DFT results

* Li2AuCl3 (space group P2/c): r²SCANh V/N 19.5 Å³ per atom
* FeGe3Mo (space group P-4c2): DFT-r2SCAN V/N 15.8 Å³ per atom
* TiVCo4Ge2 (space group P4/mmm): DFT-r2SCAN V/N 12.0 Å³ per atom
* Li3S4Sb (space group P-43m): DFT-r2SCAN V/N 21.7 Å³ per atom